{"compound": "monoclinic Cu3Ti2O6", "space_group": "No. 12", "method": "hybrid DFT (HSE06)", "remark": "relaxed again to a volume 12% larger than its try's", "strongest IR-active phonon frequency from the HSE06 hybrid functional [cm⁻¹]": 289, "maximum IR mode intensity calculated with HSE06 [km/mol per formula unit]": 3807, "summed intensity of all IR-active modes per unit volume with the HSE06 hybrid functional [km/mol per Å³]": 74.45, "fraction of the total IR intensity in the strongest line (HSE06) [%]": 34, "HSE06 maximum zone-center phonon frequency without the non-analytical term correction [cm⁻¹]": 864}